First-principles data

formula	space group	case	functional	result
Cu2In2Te3S	C2	In vacancy, in the growth that favours it most	r2SCAN+rVV10 with HSE06 band edges	formation energy with Fermi level in mid gap 1.55 eV
Sc2Fe	I4/mmm	(001) surface, ending in Sc over Fe	r2SCAN	moment within spheres of topmost atoms (Fe) 0.35 μB